1. BiPN2Cl4 (Cm, #8): HSE06@PBE calculated VBM–CBM gap 2.14 eV
2. AgAu2In (F-43m, #216): r²SCAN (remark: without LO-TO splitting) top zone-centre optical mode 128 1/cm
3. NaBiTeSe (P3m1), P3m1 order with 67% unlike pairs: PBE mean atomic volume 39.7 Å³/atom
4. YInN2 (Cm): PBE (remark: doubtful) m_h* (harmonic average over directions) 0.762 m_e
5. HfPtS4 (P2/m): PBE+D3(BJ) calculated E_g^dir 0.899 eV
6. LiMgAuSn (F-43m, #216): optB88-vdW (remark: without LO-TO splitting) top zone-centre optical mode 328 1/cm
7. Ba3LuV4O12 (R-3m, #166): PBE+U mean atomic volume 12.4 Å³/atom
8. Bi2O2Se (I4/mmm, #139), +1.5% axial strain in the [001] direction: PBEsol min. optical phonon freq. at Γ (imag. as negative) 56.59 1/cm